DFT results

With r2SCAN meta-GGA, we obtain for the complex of substitutional Ru_Al with off-centre F_Al in aluminium (space group Fm-3m) (cell with 108 lattice sites, actual separation 4.35 Å, nominal site separation 2.82 Å, no bridging host atom, F 3-fold coordinated to Al) a minimum F-Al distance of 1.94 Å and a F off-site displacement of 1.57 Å.

With scalar-relativistic MP2, we obtain for an isolated neutral Sn–Ba atom pair (lowest electronic state found, relative to the separated-atom limit) (remark: not checked against measurements) an interaction energy at a separation of 0.45 Å of 5021.7 eV, an interaction energy at a separation of 0.5 Å of 3700.4 eV, an interaction energy at a separation of 0.6 Å of 2056.9 eV, an interaction energy at a separation of 0.7 Å of 1223.9 eV, an interaction energy at a separation of 0.8 Å of 778.6 eV and an interaction energy at a separation of 0.9 Å of 496.1 eV.

With ωB97M-V/SMD//B3LYP-D4, we obtain for the first transition state in the aqueous cleavage of the Si-C bond of Si(OH)3-CH2SiH3 (a cluster model of SiC or SiCO) by F⁻ (2 further explicit waters, etchant at 1 mol/L, associative path; at this point: Si-F forms) a Wiberg bond index of the Si–C bond to the leaving group of 0.75, a q_IAO(central Si) of 1.82 e, an IAO charge q(C) of the leaving atom of -1.12 e and a Wiberg bond order of the Si–F bond being formed of 0.19.

Calculations on an isolated neutral H–Sr atom pair (lowest-energy electronic state found) with scalar-relativistic r2SCAN yield an energy spacing of the two most stable electronic configurations identified at an interatomic distance of 0.05 Å of 0.08 eV, an energy spacing of the two most stable electronic configurations identified at an interatomic distance of 0.1 Å of 0.22 eV, an energy spacing of the two most stable electronic configurations identified at an interatomic distance of 0.125 Å of 0.36 eV, an energy spacing of the two most stable electronic configurations identified at an interatomic distance of 0.15 Å of 0.41 eV, an energy spacing of the two most stable electronic configurations identified at an interatomic distance of 0.2 Å of 0.34 eV and an energy spacing of the two most stable electronic configurations identified at an interatomic distance of 0.25 Å of 0.23 eV.

With r2SCAN+rVV10//PBE0-D3(BJ), we obtain for the gas-phase reaction W((CH3)3CN)2(N(CH3)2)2 → W(CH3C(CH3)N)((CH3)3CN)(N(CH3)2)2 + CH3 (remark: not checked against measurements) a molar reaction enthalpy at 298 K of 261.5 kJ mol⁻¹.

With r2SCAN ΔSCF on r2SCAN+rVV10 geometries, we obtain for a Zr atom (in Cl2Zr; bonded to 2 Cl, and to 3 Si of the surface) of reacted ZrCl4 (split into Cl2Zr (on Si) and 2 × Cl (on Si)) on bare (100)-oriented silicon surface with asymmetric dimers in a primitive (2×2) pattern (θ = 0.85 nm⁻²) (remark: not checked against measurements; other products may be lower; less sure for a transition metal in a compound) an initial-state Zr 3d5/2 chemical shift referenced to Zr bonded to 4 Cl atoms in the free ZrCl4 molecule of -0.95 eV.

With ωB97M-V/SMD//B3LYP-D4, we obtain for the third transition state in the aqueous cleavage of the Si-Si bond of Si(BH3⁻)(SiH3)(OH)-SiH3 (a cluster model of silicon with boron) by OH⁻ (3 further explicit waters, etchant at 1 mol/L, associative path; at this point: H transfer) (remark: continuum solvation is poor at so high a charge) a q_IAO(central Si) of 1.18 e and an IAO charge q(Si) of the leaving atom of 0.00 e.

With HSE06 on r2SCAN geometries, we obtain for an O atom (bonded to 2 In and 1 Ga; 3.35 Å from the defect) at an O vacancy holding one H (charge -1; as H on metal; the missing O was bonded to 1 In, 2 Ga and 1 Zn; nearest metals Zn at 1.6 Å, In at 2.0 Å, Ga at 2.3 Å, In at 3.2 Å and Ga at 3.4 Å) in amorphous InGaZnO4 of low density (5.24 g/cm³) (remark: such values missed their lab check; a learned potential made the glass; it may ionize in a larger cell; metals trap two of the electrons, and in HSE06 such forms are almost never as stable as charge +1) a ¹⁷O quadrupolar coupling constant C_Q of 6.42 MHz.

Calculations on a vacancy on Ga's site in α-Ga2O3 (space group R-3c) (charge -3, no free-carrier scattering, 1e20 defects/cm³) with HSE06 (partly with r2SCAN force constants) + T-matrix and Boltzmann transport (remark: the same calculation in r2SCAN missed its lab check on dopants that give free carriers; the defect's scattering is probably a little low; the change in the bonds probably reaches beyond the atoms calculated; a lower structure may have been missed; this charge state may not be the stable one) yield an in-plane (⊥ c) lattice thermal conductivity at 300 K of 11.4 W/mK and a lattice contribution to the thermal conductivity in the c direction at 300 K of 12.5 W/mK.

Calculations on gas-phase MoFCl fragmenting into MoF and atomic chlorine with PBE0-D3(BJ)//ωB97X-D3(BJ) (remark: not checked against measurements) yield a bond cleavage energy at 0 K of 4.04 eV.

Calculations on an V(100) substrate with a pseudomorphic Ir coating (3 ML) with r2SCAN+rVV10 (remark: the slab's magnetism may be an artefact) yield a vacuum level relative to the Fermi level of 5.86 eV, a shortest distance between the first layer and substrate V atoms of 2.52 Å, a net atomic charge from Bader analysis, per first-layer atom of -0.88 e, a surface-layer spin moment per atom, magnitude, from Hirshfeld analysis of 0.00 μ_B and a surface-layer d-band centre with respect to the Fermi level of -1.97 eV.

With RPBE//rev-vdW-DF2, we obtain for the reaction cyclo[CH2CH2CH2CHCH]* → cyclo[CH2CH2CHCHCH]* + H* on N-terminated ε-TaN(10-11) (remark: not checked against measurements) a reaction energy with each species adsorbed separately of -0.40 eV.